{"compound": "La2RhAu3", "space_group": "Pmm2", "method": "r2SCAN meta-GGA", "5d-projected local density of states at the Fermi level per eV per lanthanum atom": 0.75, "4f-projected local density of states at the Fermi level per eV per lanthanum atom": 0.077, "4d-projected local density of states at the Fermi level per eV per rhodium atom": 0.45, "5d-projected local density of states at the Fermi level per eV per gold atom": 0.073}
{"compound": "La2CuAgAs2O2", "space_group": "P-4m2", "method": "r2SCAN meta-GGA", "2p-projected local density of states at the Fermi level per eV per oxygen atom": 0.057}